Computed values

formula  functional  remark  result
SbZr/HfO$_2$  r2SCAN  a learned potential made the glass; this method failed a lab check: effective work function on HfO₂  EWF 3.70 eV
AlNb on amorphous Al2O3  r2SCAN  a learned potential made the glass; this method failed a lab check: effective work function on HfO₂  EWF 3.82 eV
Rh$_3$Al/HfO$_2$  r2SCAN  a learned potential made the glass; this method failed a lab check: effective work function on HfO₂  EWF 4.52 eV
AlTi on amorphous SiO2  r2SCAN  a learned potential made the glass  EWF 4.08 eV; work function of the separated electrode 4.02 eV; work per unit area to separate the interface without relaxation 1.28 J m-2